First-principles data

Crystal	Space group	System	Functional	Remark	Result
protolysis reaction Ga(CH3)3(g) + CH3C(O)OH(g) → Ga(CH3C(O)O)(CH3)2(g) + CH4(g)	-	-	ωB97M-V//ωB97X-D3(BJ)	-	Eckart-barrier tunneling enhancement factor at the highest saddle point at 100 °C 1; Eckart-barrier tunneling enhancement factor at the highest saddle point at 200 °C 1; Eckart-barrier tunneling enhancement factor at the highest saddle point at 300 °C 1; Eckart-barrier tunneling enhancement factor at the highest saddle point at 400 °C 1
β-Ga2O3(010) with no adsorbed species	-	band of the skeletal bend at N bonded to two C and two Ga (mixed with the Ga-N stretch of N bonded to two C and two Ga; skeletal bend at Ga bonded to N and three O; one mode per cell) at the reacting site after the step SiMe3(NMe2) → SiMe3* + NMe2*, simulation cell of 1.4 nm²	r²SCAN+rVV10	the product may have lower forms	contribution of the assigned motion to the band 31 %
beta-silicon nitride	P6_3/m, hexagonal	Mg_Si–Ti_Si pair, spin magnetic moments of 1 and 0 μB in charge states -1 and -2, respectively	DFT (r2SCAN)	this method missed its lab check	(-/2-) thermodynamic transition level above the valence band edge 0.82 eV; (-/2-) thermodynamic transition level below the conduction band edge 4.17 eV
reaction RhCl(CO)3(g) + e⁻ → RhCl(CO)2⁻(g) + CO⁺(g) + e⁻	-	-	CCSD(T)//ωB97X-D3(BJ)	not checked against measurements	minimum energy thermochemically required for the reaction at 0 K 13.03 eV
cubic yttrium oxide	-	Si_Y–Zr_Y pair, charge 0, C1 symmetry, local vibrational mode: the highest of 3	HSE06 at r²SCAN's lattice	its lab check passed, but had no case like this	ν_harm 762 cm⁻¹
InP (F-43m) with 6.25% of the P atoms replaced by N (1.2×10²¹ cm⁻³)	-	periodic doping, neutral charge state, lattice vectors held at pristine r2SCAN+rVV10 values, SOC off	TASK on r²SCAN geometries	not checked against measurements	number of free carriers each dopant contributes to the host bands 0.00
tetragonal strontium titanate	-	Al_Ti–Nb_Ti pair, defect charge of 0	DFT (r2SCAN)	such values missed their lab check, which had only other elements	initial-state Sr 3d core-level binding-energy shift relative to the perfect crystal, averaged over 3 atoms 4.7 Å from the defect center -0.01 eV
Sb-substituted cubic SrTiO3 (Pm-3m) ([Sb] = 6.2×10²⁰ cm⁻³, 3.7% of Ti sites)	-	without spin-orbit coupling, periodic arrangement of neutral dopant atoms, undoped bulk r2SCAN cell dimensions	TASK on r²SCAN geometries	not checked against measurements; forms that distort the whole host were lower	E_F − E_C (undoped host with the same number of electrons in jellium) 0.103 eV
adsorbed Hf monomer at a type-B step (triangular microfacet) on Pt(111)	-	-	DFT (PBEsol)	the same calculation in r2SCAN+rVV10 missed its lab check on metal adatoms; one such structure, met by chance	adsorption energy vs. the gas-phase atom in the incorporated or restructured geometry -10.075 eV
otherwise hydrogen-covered silicon (110) face	-	band of the bend of SiH bonded to three Si (4 modes per cell) at the reacting site after the step Ga(CH3)3(g) → Ga(CH3)2* + CH3* (at two bonded surface atoms (bare Si and bare Si)), simulation cell of 1.3 nm²	r²SCAN+rVV10	the product may have lower forms	lowest harmonic frequency in the band 614 cm⁻¹; harmonic vibrational frequency of the band's highest mode 637 cm⁻¹
m-hafnium oxide	-	In_Hf–Ti_Hf pair, charge 0, spin 1/2, about C1 symmetry, nucleus: Hf with 7 O at 2.04 to 2.21 Å, 2.21 Å from the atom with the most spin	PBEsol on HSE06 geometries	a lower, rearranged state exists	spin density integrated over the atom's Voronoi cell -0.010 electrons
amorphous multicomponent oxide with In, Ga and Zn cations in a mole ratio of 1:3:6	-	Zn atom (with a share of the trapped electrons; neighbours O at 1.97, 2.08 and 2.19 Å; nearest metal Ga at 2.56 Å; 1.3 Å from the defect) at an O vacancy (charge 0; the missing O was bonded to 1 Ga and 2 Zn; nearest metals Zn at 1.3 Å, Ga at 1.6 Å, Ga at 2.8 Å, Zn at 2.9 Å and Zn at 3.4 Å)	DFT (r2SCAN)	a learned potential made the glass	sphere-projected s population difference for the same atom (defective minus defect-free) 0.06